Formula & Symmetry & System & Theory & Remark & Result \\
\hline
double perovskite Ba$_{2}$YSbO$_{6}$ & Fm$\bar{3}$m, no. 225 & +6.75% [110]/[001] shear strain & DFT (PBEsol) & - & m$_{h}$* (harmonic average over directions) 1.359 m₀; energy difference ΔE with respect to the unstrained lattice 15.65 meV per atom; shear component of the stress tensor 5.013 GPa \\
Mo$_{4}$S$_{2}$Se$_{5}$Te & P3m1, no. 156 & - & GFN1-xTB (tight binding) & doubtful: it relaxed to a cell whose proportions differ from the given one's by over 8% & m$_{h}$* (harmonic average over directions) 1.017 m₀; Hill-averaged shear modulus G$_{H}$ 25.07 GPa; Hill Young's modulus E$_{H}$ 64.31 GPa; elastic constant C$_{11}$ 134.1 GPa; elastic constant C$_{12}$ 23.95 GPa \\
PbSnS$_{2}$ & Amm2, no. 38 & (001)-plane biaxial strain: -0.5% & rSCAN & - & m$_{h}$* (harmonic average over directions) 0.213 m₀ \\
LiHTe & Pmc2$_{1}$, no. 26 & (100)-plane biaxial strain: +2.25% & DFT (PBEsol) & - & m$_{h}$* (harmonic average over directions) 0.556 m₀; energy difference ΔE with respect to the unstrained lattice 1.462 meV per atom; mean in-plane normal stress in the tension-positive convention 0.511 GPa \\
C11H7N & P21 & +2.25% biaxial strain in the (001) plane, other dimensions held & rVV10 & - & m$_{h}$* (harmonic average over directions) 2.990 m₀; energy difference ΔE with respect to the unstrained lattice 0.773 meV per atom; mean in-plane normal stress in the tension-positive convention 0.512 GPa \\
RbVN$_{2}$ & Fd$\bar{3}$m, no. 227 & - & SCAN+rVV10 & doubtful & m$_{h}$* (harmonic average over directions) 0.285 m₀ \\
GeSc2S4 & I-4m2 & - & optB88-vdW & - & m$_{h}$* (harmonic average over directions) 0.312 m₀ \\
Pb$_{2}$ZrO$_{4}$ & I4/mmm, no. 139 & - & DFT (PBEsol) & doubtful & m$_{h}$* (harmonic average over directions) 0.528 m₀ \\